Calculated properties

Q: What does r2SCAN+rVV10 with HSE06 band edges give for the hexagonal WSe₂ (0001)/rhombohedral MgAl₂Se₄ (0001) heterointerface?
A: The valence band offset E_v(WSe₂) − E_v(MgAl₂Se₄) is 0.249 eV and the conduction band offset E_c(WSe₂) − E_c(MgAl₂Se₄) is -0.294 eV.